Calculated properties

The (010) surface of IrNi5 (Cm) (3.8 Å film) was studied in r²SCAN (remark: doubtful: the cell isn't fully relaxed), where its work function Φ equals 4.46 eV.

Within r²SCAN, Bi substituting for Te (next to 3 Cd and 1 Zn) in Cd3ZnSeTe3 (Pmm2) (1 in 12) is found to have a unit cell dimension a of 4.445 Å, a b of 8.963 Å, a unit-cell edge length c of 6.416 Å, a ⟨dNN⟩ (dopant site, 4-fold coordination) of 2.791 Å and a ΔV/V (per-atom volumes) of 0.336 %.